GaN (gallium nitride), pair made of a F interstitial defect and a Mn-for-Ga substitution (F_i–Mn_Ga), charge +1, spin 1, about Cs symmetry, nucleus: Ga with 4 N at 1.93 to 2.02 Å, 3.23 Å from the atom with the most spin / DD-PBE0 on HSE06 geometries (remark: may be spin-contaminated) / ⁶⁹Ga quadrupolar coupling constant C_Q 20.7 MHz / net spin within the atom's Voronoi cell 0.008 electrons